First-principles data

When a parallel bilayer of GaS midway between AbbA BccB and AbbA CaaC stacking (at +4% biaxial strain, sites lettered from the bottom, anions in capitals) is calculated with optB86b-vdW (remark: not checked against measurements), the E − E(AbbA BccB) is 17.42 meV per unit cell and the interlayer spacing d (between the facing atomic planes) is 3.193 Å.